Relaxed structures from a DFT study of Cu on Si's site at the Si core of the Frank partial of vacancy type in SiC (P63mc)

They can include metastable forms and reference structures, such as a clean host or a free molecule. Learned potentials proposed many of the starting structures, and made any amorphous part.

The defect in the dipole's cell (C360CuSi359, net moment 1 μB), relaxed in r2SCAN:
720
Lattice="15.9459 -19.0004 0.0069 16.0182 19.0004 0.1043 0 0 12.3107" pbc="T T T"
C 15.933 -9.075 0.032
Si 19.47 -8.44 0.047
C 14.194 -6.487 0.049
C 19.476 -6.554 0.067
Si 15.979 -5.932 0.065
Si 21.23 -5.877 0.07
C 16.027 -4.061 0.098
C 21.241 -4.016 0.088
C 10.708 -3.705 0.066
Si 17.789 -3.442 0.101
Si 22.978 -3.352 0.075
Si 12.547 -3.335 0.099
C 17.867 -1.568 0.135
C 23.09 -1.493 0.082
Si 16.129 -0.938 0.148
Si 21.34 -0.937 0.142
C 8.989 2.864 0.119
C 19.511 3.415 0.135
Si 21.27 3.97 0.122
Si 16.035 4.055 0.142
C 10.688 5.604 0.114
Si 7.116 5.745 0.067
C 21.285 5.836 0.094
C 16.012 5.928 0.116
Si 12.457 6.374 0.115
Si 17.771 6.569 0.108
C 7.126 7.653 0.065
C 12.467 8.253 0.095
C 17.769 8.46 0.088
Si 10.659 8.682 0.086
Si 15.992 9.076 0.089
C 10.662 10.565 0.066
C 12.69 -1.51 0.178
Si 10.979 -0.869 0.23
C 16.13 0.927 0.178
C 21.387 0.908 0.22
Si 14.392 1.55 0.198
Si 19.592 1.547 0.179
C 14.297 3.409 0.155
Si 10.733 3.745 0.151
C 11.044 0.919 0.289
Si 9.223 1.024 0.397
Si 6.356 0.231 1.226
C 7.998 -3.315 1.408
Si 4.459 -2.306 1.424
C 4.496 -0.357 1.353
Si 0.805 0.319 1.445
C 25.361 0.418 1.368
C 16.784 -16.756 1.48
C 18.617 -14.202 1.525
C 13.236 -14.031 1.512
Si 15.034 -13.487 1.521
Si 20.405 -13.52 1.55
C 15.042 -11.568 1.547
C 9.727 -11.077 1.531
Si 13.288 -10.815 1.543
C 7.944 -8.38 1.505
Si 11.514 -8.141 1.542
C 6.165 -5.672 1.48
Si 7.97 -5.22 1.465
C 2.632 -2.904 1.454
Si 24.228 -1.119 1.525
Si 27.274 0.505 1.503
C 6.349 2.285 1.482
Si 2.664 2.876 1.476
C 20.4 -11.59 1.574
Si 18.606 -11 1.563
C 18.596 -9.1 1.581
C 13.265 -8.925 1.558
C 23.925 -8.748 1.6
Si 16.828 -8.459 1.577
Si 22.117 -8.31 1.595
C 16.841 -6.569 1.601
C 22.117 -6.443 1.607
C 11.518 -6.261 1.558
Si 18.607 -5.942 1.609
Si 13.338 -5.83 1.59
Si 23.869 -5.723 1.604
C 18.641 -4.068 1.634
C 13.396 -3.982 1.633
C 23.849 -3.909 1.604
Si 15.179 -3.419 1.642
Si 20.39 -3.411 1.633
Si 9.816 -3.009 1.608
Si 25.499 -2.982 1.593
C 29.13 -2.964 1.593
C 30.93 -0.315 1.573
C 27.38 2.536 1.582
Si 29.199 3.028 1.592
Si 8.037 3.307 1.632
Si 23.886 3.811 1.601
C 8.028 5.217 1.618
C 23.935 5.655 1.6
C 18.645 5.926 1.646
Si 25.752 6.035 1.627
Si 9.776 6.096 1.645
Si 20.419 6.502 1.633
C 9.797 7.98 1.627
Si 7.982 8.373 1.605
C 15.122 8.421 1.631
C 20.42 8.386 1.618
Si 23.992 8.733 1.615
Si 13.328 8.941 1.63
Si 18.656 9.075 1.622
C 13.318 10.84 1.611
C 18.643 10.973 1.608
Si 11.509 11.302 1.601
Si 22.202 11.419 1.604
Si 16.859 11.629 1.607
C 11.495 13.222 1.587
C 16.845 13.55 1.591
Si 13.227 14.078 1.593
Si 18.64 14.172 1.583
Si 14.986 16.744 1.574
C 15.274 -1.555 1.685
C 20.475 -1.546 1.672
Si 13.548 -0.916 1.714
Si 18.725 -0.941 1.677
C 13.569 0.926 1.745
C 18.729 0.926 1.709
Si 16.977 1.561 1.705
C 11.68 3.321 1.701
C 16.904 3.436 1.68
C 22.106 3.353 1.677
Si 13.41 3.989 1.689
Si 18.65 4.051 1.672
C 13.372 5.84 1.657
Si 15.125 6.535 1.651
C 9.949 -1.178 1.798
Si 11.829 1.507 1.801
Si 22.213 1.508 1.848
C 8.764 -0.068 2.045
C 7.284 -0.559 2.612
Si 24.506 1.273 2.836
Si 7.181 -2.508 2.903
Si 3.571 0.304 2.928
C 14.047 -16.693 3.025
Si 15.877 -16.1 3.027
Si 8.847 -7.843 3.044
C 8.832 -5.945 3.021
Si 5.313 -4.946 3.011
C 5.348 -3.003 2.973
C 1.73 -0.327 2.972
C 3.587 2.236 3.007
Si 5.404 2.907 3.03
C 15.914 -14.173 3.056
Si 17.712 -13.558 3.068
Si 12.384 -13.293 3.056
C 17.716 -11.639 3.096
C 12.383 -11.378 3.076
Si 15.942 -10.97 3.091
Si 21.263 -10.888 3.122
Si 10.637 -10.558 3.07
C 15.934 -9.074 3.11
C 21.251 -9 3.129
C 10.601 -8.669 3.076
Si 14.177 -8.364 3.104
Si 19.472 -8.438 3.125
Si 24.8 -8.046 3.143
C 14.194 -6.486 3.127
C 19.479 -6.549 3.145
C 24.803 -6.177 3.141
Si 15.98 -5.931 3.143
Si 21.235 -5.87 3.147
Si 10.66 -5.568 3.096
Si 26.524 -5.268 3.138
C 10.708 -3.705 3.143
Si 22.994 -3.323 3.133
C 26.495 -3.335 3.133
Si 28.174 -2.346 3.117
C 23.162 -1.419 3.107
C 28.096 -0.275 3.09
Si 29.985 0.35 3.103
C 24.713 3.09 3.104
Si 26.558 3.33 3.133
C 5.382 4.87 3.082
Si 7.117 5.745 3.144
Si 23.073 6.334 3.145
C 7.126 7.652 3.142
C 10.665 10.562 3.144
C 21.304 10.848 3.144
C 15.976 10.976 3.149
Si 14.176 11.547 3.148
Si 19.538 11.586 3.143
C 14.153 13.483 3.135
C 19.53 13.505 3.125
Si 15.933 14.181 3.129
C 15.912 16.109 3.115
Si 17.734 16.748 3.097
C 16.027 -4.06 3.175
C 21.252 -4.001 3.163
Si 17.79 -3.44 3.177
Si 12.547 -3.335 3.176
C 17.866 -1.566 3.21
Si 16.128 -0.936 3.223
Si 21.359 -0.918 3.208
C 16.133 0.929 3.244
C 8.989 2.864 3.197
C 14.296 3.409 3.23
C 19.496 3.419 3.216
Si 10.733 3.745 3.228
Si 21.251 3.989 3.207
Si 16.034 4.055 3.216
C 26.603 5.255 3.151
C 10.688 5.603 3.191
C 21.277 5.85 3.176
C 16.011 5.928 3.191
Si 12.457 6.373 3.192
Si 17.771 6.569 3.182
C 23.075 8.208 3.151
C 12.468 8.251 3.173
C 17.769 8.46 3.164
Si 10.661 8.68 3.164
Si 21.32 8.958 3.154
Si 15.992 9.075 3.166
C 12.689 -1.51 3.255
Si 10.979 -0.869 3.307
C 21.29 0.914 3.335
Si 14.394 1.55 3.269
Si 19.55 1.549 3.269
C 11.043 0.919 3.365
Si 9.223 1.025 3.474
Si 6.356 0.231 4.305
C 4.497 -0.358 4.431
Si 7.97 -5.221 4.542
C 7.999 -3.315 4.486
C 2.633 -2.905 4.532
Si 4.46 -2.306 4.502
Si 0.795 0.32 4.521
C 25.262 0.456 4.45
C 16.783 -16.756 4.561
C 18.616 -14.202 4.603
C 13.232 -14.038 4.59
Si 15.031 -13.49 4.599
Si 20.405 -13.521 4.628
C 15.04 -11.571 4.624
C 9.729 -11.095 4.603
Si 18.606 -10.999 4.641
Si 13.285 -10.821 4.62
C 13.265 -8.928 4.635
C 7.945 -8.382 4.581
Si 11.514 -8.141 4.62
C 11.519 -6.26 4.636
C 6.166 -5.673 4.557
Si 24.226 -1.11 4.624
C 30.9 -0.311 4.645
Si 27.192 0.531 4.597
C 6.349 2.285 4.56
Si 2.664 2.875 4.555
C 20.4 -11.591 4.653
C 18.596 -9.099 4.658
C 23.924 -8.752 4.679
Si 16.828 -8.459 4.655
Si 22.118 -8.31 4.672
C 16.842 -6.569 4.678
C 22.117 -6.442 4.683
Si 18.607 -5.94 4.686
Si 13.338 -5.83 4.668
Si 23.866 -5.717 4.677
C 18.643 -4.066 4.709
C 13.395 -3.981 4.711
C 23.843 -3.894 4.674
Si 15.178 -3.418 4.718
Si 20.393 -3.409 4.707
Si 9.817 -3.009 4.686
Si 25.498 -2.979 4.675
C 29.114 -2.941 4.664
C 20.485 -1.548 4.737
Si 18.725 -0.941 4.749
C 27.367 2.52 4.666
Si 29.191 3.023 4.673
Si 8.038 3.307 4.71
Si 23.879 3.796 4.659
Si 18.636 4.056 4.748
C 8.029 5.217 4.696
C 23.932 5.645 4.671
C 13.372 5.839 4.735
C 18.639 5.931 4.724
Si 25.755 6.006 4.692
Si 9.777 6.096 4.723
Si 15.126 6.534 4.728
Si 20.41 6.514 4.709
C 9.797 7.98 4.706
Si 7.981 8.37 4.684
C 15.124 8.42 4.709
C 20.415 8.394 4.695
Si 23.994 8.73 4.689
Si 13.329 8.938 4.708
Si 18.654 9.077 4.7
C 13.32 10.836 4.689
C 18.642 10.974 4.685
Si 11.512 11.296 4.682
Si 22.202 11.418 4.681
Si 16.859 11.63 4.685
C 11.498 13.213 4.672
C 16.845 13.55 4.669
Si 13.222 14.082 4.669
Si 18.641 14.171 4.66
Si 14.977 16.749 4.65
C 15.271 -1.554 4.76
Si 13.546 -0.915 4.79
C 13.57 0.927 4.819
C 18.69 0.925 4.791
Si 16.955 1.561 4.785
C 11.68 3.321 4.778
C 16.893 3.437 4.758
C 22.091 3.36 4.751
Si 13.411 3.989 4.766
C 9.95 -1.178 4.876
Si 11.829 1.507 4.877
Si 22.162 1.514 4.925
C 8.766 -0.068 5.123
C 7.285 -0.559 5.69
Si 24.466 1.267 5.943
Si 7.181 -2.508 5.981
C 1.724 -0.328 6.046
Si 3.568 0.303 6.004
C 14.036 -16.696 6.106
Si 15.87 -16.103 6.107
C 15.91 -14.176 6.134
Si 17.71 -13.56 6.146
Si 12.379 -13.3 6.134
Si 10.636 -10.563 6.143
Si 8.847 -7.844 6.121
C 8.833 -5.946 6.099
Si 5.314 -4.946 6.089
C 5.348 -3.003 6.051
C 3.585 2.235 6.085
Si 5.403 2.907 6.109
C 17.715 -11.64 6.173
C 12.38 -11.383 6.154
Si 15.94 -10.972 6.169
Si 21.263 -10.889 6.2
C 15.933 -9.076 6.187
C 21.251 -9 6.206
C 10.6 -8.672 6.151
Si 14.177 -8.366 6.18
Si 19.471 -8.439 6.203
Si 24.799 -8.046 6.218
C 19.478 -6.551 6.222
C 14.193 -6.488 6.204
C 24.801 -6.177 6.213
Si 15.979 -5.932 6.22
Si 21.234 -5.873 6.224
Si 10.66 -5.568 6.174
Si 26.521 -5.269 6.218
C 21.248 -4.006 6.239
C 10.709 -3.705 6.221
Si 22.986 -3.325 6.211
C 26.489 -3.339 6.214
Si 28.16 -2.341 6.202
C 23.143 -1.423 6.186
C 28.044 -0.275 6.169
Si 29.959 0.349 6.185
C 24.692 3.088 6.182
Si 26.541 3.318 6.215
C 5.382 4.87 6.16
C 26.596 5.246 6.228
Si 7.117 5.745 6.223
C 21.269 5.862 6.247
Si 23.069 6.34 6.214
C 7.126 7.652 6.221
C 23.074 8.212 6.224
C 17.769 8.462 6.243
Si 10.661 8.68 6.242
Si 21.319 8.96 6.232
Si 15.991 9.076 6.244
C 10.665 10.562 6.224
C 21.303 10.848 6.222
C 15.975 10.977 6.227
Si 14.176 11.548 6.223
Si 19.538 11.586 6.221
C 14.151 13.484 6.208
C 19.531 13.505 6.202
Si 15.931 14.182 6.204
C 15.909 16.11 6.187
Si 17.731 16.747 6.173
C 16.025 -4.061 6.251
Si 17.787 -3.442 6.252
Si 12.547 -3.334 6.254
C 17.859 -1.568 6.28
C 12.691 -1.509 6.333
Si 16.123 -0.936 6.298
Si 21.343 -0.922 6.281
C 16.119 0.93 6.326
Si 14.386 1.55 6.349
Si 19.514 1.552 6.339
C 8.989 2.864 6.274
C 14.293 3.409 6.309
C 19.482 3.423 6.289
Si 10.734 3.745 6.306
Si 21.232 4.006 6.273
Si 16.03 4.056 6.296
C 10.689 5.603 6.27
C 16.01 5.929 6.271
Si 12.458 6.373 6.271
Si 17.77 6.571 6.262
C 12.469 8.25 6.251
Si 10.98 -0.869 6.385
C 11.046 0.919 6.443
C 21.242 0.911 6.399
Si 9.224 1.025 6.552
Si 6.356 0.231 7.381
C 4.496 -0.358 7.507
C 16.777 -16.758 7.639
C 6.166 -5.673 7.635
Si 7.97 -5.221 7.62
C 7.999 -3.316 7.564
C 2.632 -2.905 7.608
Si 4.459 -2.306 7.579
Si 0.79 0.318 7.595
C 25.228 0.447 7.599
C 6.349 2.285 7.638
Si 2.66 2.874 7.633
C 18.615 -14.203 7.681
C 13.225 -14.041 7.67
Si 15.025 -13.493 7.678
Si 20.404 -13.521 7.706
C 15.038 -11.573 7.702
C 20.399 -11.59 7.731
C 9.727 -11.087 7.677
Si 18.605 -11.001 7.719
Si 13.283 -10.822 7.697
C 18.596 -9.101 7.735
C 13.264 -8.929 7.712
Si 16.827 -8.461 7.732
C 7.944 -8.382 7.659
Si 22.117 -8.311 7.749
Si 11.513 -8.143 7.696
C 11.518 -6.262 7.712
Si 13.338 -5.83 7.745
C 23.841 -3.908 7.745
C 29.117 -2.956 7.733
Si 24.195 -1.124 7.715
C 30.902 -0.314 7.714
Si 27.172 0.518 7.74
Si 23.857 3.827 7.717
C 23.924 5.666 7.741
C 16.845 13.55 7.745
Si 13.223 14.082 7.743
Si 18.64 14.172 7.737
Si 14.975 16.746 7.724
C 23.925 -8.748 7.757
C 16.839 -6.571 7.755
C 22.115 -6.444 7.76
Si 18.604 -5.944 7.763
Si 23.866 -5.723 7.751
C 18.635 -4.071 7.786
C 13.396 -3.981 7.788
Si 15.179 -3.418 7.797
Si 20.382 -3.417 7.781
Si 9.817 -3.009 7.763
Si 25.489 -2.978 7.753
C 15.275 -1.553 7.84
C 20.453 -1.557 7.798
Si 18.707 -0.941 7.821
C 27.352 2.516 7.756
Si 29.177 3.017 7.757
Si 8.038 3.307 7.788
C 16.892 3.438 7.838
C 22.066 3.388 7.807
Si 13.41 3.989 7.846
Si 18.637 4.057 7.829
C 8.029 5.217 7.774
C 13.372 5.84 7.814
C 18.64 5.931 7.804
Si 25.748 6.018 7.763
Si 9.777 6.096 7.8
Si 15.125 6.535 7.808
Si 20.413 6.511 7.792
C 9.797 7.98 7.783
Si 7.982 8.373 7.762
C 15.123 8.421 7.788
C 20.418 8.392 7.776
Si 23.992 8.73 7.766
Si 13.328 8.94 7.786
Si 18.655 9.077 7.779
C 13.318 10.84 7.766
C 18.643 10.974 7.763
Si 11.509 11.302 7.763
Si 22.202 11.418 7.759
Si 16.859 11.63 7.762
C 11.493 13.221 7.755
Si 13.548 -0.915 7.87
C 13.57 0.927 7.902
C 18.673 0.926 7.87
Si 22.097 1.542 7.942
Si 16.944 1.562 7.865
C 11.68 3.321 7.857
C 9.951 -1.178 7.954
Si 11.829 1.507 7.958
C 8.766 -0.068 8.2
C 7.284 -0.559 8.767
Si 24.279 1.354 8.924
C 5.348 -3.003 9.128
Si 7.181 -2.508 9.058
C 1.725 -0.329 9.12
Si 3.568 0.303 9.08
C 14.022 -16.705 9.187
Si 15.86 -16.107 9.186
C 15.907 -14.178 9.212
Si 17.708 -13.561 9.223
Si 12.373 -13.295 9.211
C 12.381 -11.379 9.232
Si 15.94 -10.973 9.245
Si 10.635 -10.561 9.22
C 10.6 -8.671 9.229
Si 8.846 -7.844 9.198
C 8.832 -5.946 9.177
Si 5.313 -4.946 9.166
C 23.067 -1.489 9.223
C 28.115 -0.36 9.206
C 3.586 2.235 9.162
Si 5.403 2.907 9.185
C 24.676 3.124 9.227
C 5.382 4.87 9.237
Si 17.731 16.747 9.249
C 17.714 -11.641 9.251
Si 21.263 -10.887 9.278
C 15.933 -9.076 9.264
C 21.251 -8.997 9.285
Si 14.177 -8.365 9.257
Si 19.47 -8.441 9.281
Si 24.798 -8.038 9.299
C 19.475 -6.555 9.3
C 14.193 -6.487 9.281
C 24.8 -6.165 9.295
Si 15.978 -5.932 9.297
Si 21.228 -5.878 9.301
Si 10.66 -5.568 9.251
Si 26.517 -5.249 9.301
C 16.026 -4.061 9.33
C 21.235 -4.017 9.315
C 10.709 -3.705 9.299
Si 17.788 -3.442 9.333
Si 12.548 -3.335 9.332
Si 22.968 -3.349 9.273
C 26.482 -3.307 9.297
Si 28.177 -2.328 9.271
Si 21.304 -0.937 9.332
Si 29.951 0.328 9.264
Si 26.514 3.351 9.278
C 26.586 5.273 9.297
C 10.689 5.604 9.347
Si 7.116 5.745 9.3
C 21.276 5.851 9.336
Si 23.073 6.335 9.299
Si 12.457 6.374 9.349
Si 17.771 6.57 9.342
C 7.126 7.653 9.298
C 23.076 8.208 9.306
C 12.467 8.252 9.328
C 17.769 8.461 9.322
Si 10.659 8.682 9.32
Si 21.321 8.958 9.312
Si 15.992 9.076 9.323
C 10.662 10.564 9.301
C 21.304 10.848 9.301
C 15.976 10.977 9.304
Si 14.176 11.55 9.301
Si 19.538 11.586 9.299
C 14.152 13.486 9.285
C 19.53 13.505 9.28
Si 15.932 14.182 9.281
C 15.91 16.109 9.262
C 17.865 -1.567 9.366
C 12.691 -1.51 9.412
Si 16.127 -0.936 9.381
C 16.127 0.93 9.414
C 21.227 0.902 9.443
Si 19.51 1.549 9.411
Si 14.39 1.55 9.433
C 8.989 2.864 9.352
C 14.295 3.409 9.389
C 19.49 3.42 9.371
Si 10.734 3.745 9.384
Si 21.247 3.992 9.356
Si 16.032 4.056 9.377
C 16.011 5.929 9.35
Si 10.98 -0.869 9.463
C 11.045 0.919 9.522
Si 9.224 1.024 9.63
Si 6.355 0.231 10.459
C 7.999 -3.315 10.641
C 4.495 -0.358 10.585
C 16.781 -16.758 10.713
C 13.224 -14.033 10.748
C 7.944 -8.381 10.737
C 6.165 -5.672 10.713
Si 7.97 -5.221 10.698
C 2.632 -2.904 10.685
Si 4.458 -2.306 10.657
Si 0.796 0.316 10.671
C 23.994 0.754 10.704
C 6.349 2.285 10.715
Si 2.662 2.874 10.709
C 18.615 -14.203 10.757
Si 15.026 -13.492 10.754
Si 20.404 -13.521 10.783
C 15.039 -11.571 10.78
C 20.399 -11.59 10.808
C 9.726 -11.083 10.757
Si 18.605 -11.001 10.796
Si 13.286 -10.816 10.772
C 18.595 -9.101 10.813
C 13.265 -8.925 10.789
C 23.925 -8.748 10.834
Si 16.827 -8.46 10.809
Si 22.121 -8.303 10.827
Si 11.513 -8.142 10.774
C 16.84 -6.57 10.833
C 22.123 -6.43 10.839
C 11.518 -6.261 10.79
Si 18.605 -5.943 10.842
Si 13.338 -5.831 10.823
Si 23.876 -5.689 10.831
C 23.854 -3.852 10.828
Si 9.817 -3.009 10.841
C 29.124 -2.953 10.814
Si 25.494 -2.869 10.826
Si 23.961 -1.081 10.795
C 30.917 -0.319 10.792
Cu 27.382 0.649 10.831
C 27.285 2.677 10.848
Si 29.159 3.013 10.834
Si 23.887 3.801 10.807
C 23.931 5.647 10.833
Si 25.75 6.025 10.845
Si 7.981 8.373 10.839
Si 23.992 8.732 10.846
C 13.319 10.84 10.843
C 18.643 10.974 10.841
Si 11.51 11.303 10.837
Si 22.202 11.419 10.837
Si 16.859 11.63 10.84
C 11.497 13.22 10.825
C 16.845 13.551 10.823
Si 13.225 14.085 10.821
Si 18.64 14.172 10.815
Si 14.981 16.743 10.802
C 18.639 -4.069 10.866
C 13.396 -3.982 10.866
Si 15.179 -3.419 10.875
Si 20.389 -3.416 10.865
C 15.275 -1.555 10.919
C 20.476 -1.551 10.897
Si 13.548 -0.915 10.949
Si 18.721 -0.943 10.909
Si 22.172 1.461 10.939
Si 8.037 3.307 10.865
C 11.68 3.321 10.935
C 22.117 3.317 10.887
C 16.9 3.436 10.918
Si 13.411 3.989 10.924
Si 18.645 4.053 10.909
C 8.028 5.217 10.851
C 13.372 5.84 10.892
C 18.644 5.928 10.884
Si 9.776 6.097 10.878
Si 15.125 6.536 10.886
Si 20.417 6.507 10.872
C 9.796 7.981 10.861
C 15.123 8.421 10.865
C 20.419 8.389 10.855
Si 13.328 8.941 10.863
Si 18.656 9.076 10.857
C 9.95 -1.178 11.032
C 13.57 0.926 10.981
C 18.706 0.923 10.961
Si 11.829 1.507 11.036
Si 16.964 1.56 10.952
C 8.765 -0.068 11.278
C 7.284 -0.559 11.845
Si 7.181 -2.508 12.136
Si 24.987 1.353 12.109
Si 5.313 -4.946 12.244
C 5.347 -3.003 12.206
C 1.728 -0.328 12.2
Si 3.569 0.303 12.158
C 3.587 2.236 12.239
C 14.036 -16.705 12.255
Si 15.869 -16.105 12.256
C 15.911 -14.176 12.288
Si 17.71 -13.56 12.3
Si 12.388 -13.275 12.292
C 17.715 -11.64 12.329
C 12.387 -11.367 12.31
Si 15.941 -10.971 12.323
Si 10.636 -10.559 12.301
C 10.6 -8.669 12.308
Si 14.177 -8.364 12.335
Si 8.846 -7.843 12.276
C 8.832 -5.945 12.254
Si 10.66 -5.568 12.329
Si 29.995 0.324 12.338
Si 5.404 2.907 12.263
C 5.382 4.87 12.314
C 15.912 16.109 12.344
Si 17.733 16.747 12.328
Si 21.263 -10.887 12.354
C 21.252 -8.997 12.36
Si 24.799 -8.038 12.371
C 24.801 -6.164 12.368
Si 26.519 -5.249 12.362
C 26.49 -3.304 12.354
Si 28.197 -2.342 12.361
C 28.195 -0.382 12.404
C 24.711 3.121 12.36
Si 26.569 3.434 12.388
C 26.597 5.316 12.405
Si 23.077 6.334 12.379
C 23.077 8.208 12.384
Si 21.322 8.958 12.389
C 21.304 10.848 12.378
C 15.976 10.977 12.382
Si 14.176 11.549 12.379
Si 19.539 11.586 12.376
C 14.152 13.485 12.364
C 19.53 13.505 12.358
Si 15.933 14.182 12.36
